r2SCAN meta-GGA predicts that the (0001) facet of Zr<sub>5</sub>Cd<sub>2</sub>B<sub>8</sub>Bi (P3m1, trigonal) has a γ<sub>surf</sub> of 0.13 J/m^2. r2SCAN meta-GGA predicts that the (105) surface of Cd2Pb3Bi (I41/amd) has a γ<sub>surf</sub> of 0.35 J/m^2. DFT (PBEsol) predicts that the (001) facet of Ta<sub>35</sub>WN<sub>18</sub> (Cm, monoclinic) has a γ<sub>surf</sub> of 3.12 J/m^2. DFT (PBEsol) gives the (010) facet of PdPtInPb (Cmcm, orthorhombic) a γ<sub>surf</sub> of 0.62 J/m^2. r2SCAN+rVV10 gives the (102) facet of ZnAl<sub>2</sub>SnAs<sub>4</sub> (I-42m, tetragonal) a γ<sub>surf</sub> of 0.91 J/m^2. r2SCAN meta-GGA predicts that the (101) surface of Mg12Sb6ON17 (P1) (remark: may be polar) has a γ<sub>surf</sub> of 1.58 J/m^2. r2SCAN+U gives the (110) surface of Mg4NiV3P16O48 (P-1) (remark: may be polar) a γ<sub>surf</sub> of 0.94 J/m^2. r2SCAN meta-GGA gives the (10-12) surface of MnNi3Sn2 (P-3m1) a γ<sub>surf</sub> of 1.06 J/m^2. r2SCAN meta-GGA predicts that the (211) facet of LiTl<sub>11</sub>Pa<sub>4</sub>F<sub>32</sub> (Imm2, orthorhombic) has a γ<sub>surf</sub> of 0.16 J/m^2. r2SCAN meta-GGA predicts that the (10-1) facet of Sr<sub>5</sub>Cu<sub>12</sub>GeSi<sub>6</sub>Se<sub>24</sub> (C2, monoclinic) has a γ<sub>surf</sub> of 0.29 J/m^2. r2SCAN meta-GGA gives the (30-2) facet of KCr<sub>3</sub>Ir<sub>2</sub>S<sub>8</sub> (C2/m, monoclinic) (remark: perhaps lowered by a distortion) a γ<sub>surf</sub> of 0.72 J/m^2. r2SCAN meta-GGA gives the (201) surface of P2O5 (Fdd2) a γ<sub>surf</sub> of 0.65 J/m^2. r2SCAN meta-GGA gives the (100) facet of PdInSn (P4<sub>2</sub>/mmc, tetragonal) a γ<sub>surf</sub> of 0.80 J/m^2. r2SCAN+rVV10 gives the (10-1) facet of Cd<sub>2</sub>Be<sub>3</sub>Se<sub>4</sub>S (P2<sub>1</sub>, monoclinic) a γ<sub>surf</sub> of 0.53 J/m^2. DFT (PBEsol) predicts that the (100) facet of LuZrCo<sub>2</sub>Si<sub>2</sub> (P2<sub>1</sub>/m, monoclinic) (NSP calculation) has a γ<sub>surf</sub> of 1.99 J/m^2. r2SCAN meta-GGA gives the (10-2) facet of Si<sub>9</sub>O<sub>4</sub>N<sub>7</sub> (P2<sub>1</sub>, monoclinic) (remark: may be polar) a γ<sub>surf</sub> of 2.50 J/m^2.